compound	system	method	remark	log10 of the reactive sticking probability at 300 °C, assuming no blocking by the layer
the reaction Ru(C2H5)Cp(CO)2* → Ru(cyclo[CCHCHCHCH])(C2H5)(CO)2* + H* on Ru(0001) precovered with 7.5 CO per nm²	1.59 nm² cell	harmonic transition-state theory on RPBE//rev-vdW-DF2	may be too fast, as any rise to the separated fragments isn't counted	-26.8